* MoGe3P5 [P63/mmc]: r2SCAN+rVV10 crystal density 4.34 g/cm^3, E_hull (compound itself excluded from the hull) 71 meV/atom, cohesion energy 4.15 eV per atom, total DOS at the Fermi energy 0.03 per eV per atom
* ZrNbO4 [P-1]: DFT-r2SCAN net magnetization 0.17 Bohr magnetons per atom
* D019 Co3Pt [P63/mmc], double counting: fixed, bands: r2scan, kelvin: 600: r2SCAN+DMFT at 600 K with a fixed double counting DMFT magnetic-ion character of the band-edge states (lesser of the two edge values, 0 if there is no gap or a broad band defines it) 0.00 %
* InCr2BS6 [R-3]: r2SCAN+rVV10 crystal density 3.84 g/cm^3, E_hull (compound itself excluded from the hull) 54 meV/atom, cohesion energy 4.28 eV per atom